DFT results

## single Au adatom at a close-packed step on the Cu(100) surface
transition-state theory on PBEsol with r2SCAN+rVV10's prefactor results
remark: the same calculation in r2SCAN+rVV10 missed its lab check on barriers; the prefactor is assumed, and may be tenfold off
step-edge exchange rate per path for adatom descent at 25 °C: 0.72 s⁻¹
step-edge exchange rate per path for adatom descent at 100 °C: 230 s⁻¹
step-edge exchange rate per path for adatom descent at 250 °C: 160000 s⁻¹
step-edge exchange rate per path for adatom descent at 400 °C: 6.3e+06 s⁻¹

## single adatom of Cu at a step of type A (square microfacet) on Rh(111)
transition-state theory on r2SCAN+rVV10 with PBEsol's prefactor results
remark: this method missed its lab check on barriers; the slab's magnetism may be an artefact; the prefactor is assumed, and may be tenfold off
step-edge exchange rate per path for adatom descent at 25 °C: 0.21 s⁻¹
step-edge exchange rate per path for adatom descent at 100 °C: 87 s⁻¹
step-edge exchange rate per path for adatom descent at 250 °C: 81000 s⁻¹
step-edge exchange rate per path for adatom descent at 400 °C: 3.6e+06 s⁻¹

## Ru(0001) B step with a triangular microfacet, Mg at every third edge position and a single Ru adatom at it
transition-state theory on PBEsol results
remark: the same calculation in r2SCAN+rVV10 missed its lab check on barriers; the adatom is metastable, as it's lower once it enters or rearranges the surface; functionals disagree on its spin; the added element's arrangement is assumed; the prefactor is assumed, and may be tenfold off
step-edge exchange rate per path for adatom descent at 25 °C: 750 s⁻¹
step-edge exchange rate per path for adatom descent at 100 °C: 65000 s⁻¹
step-edge exchange rate per path for adatom descent at 250 °C: 1.1e+07 s⁻¹
step-edge exchange rate per path for adatom descent at 400 °C: 1.8e+08 s⁻¹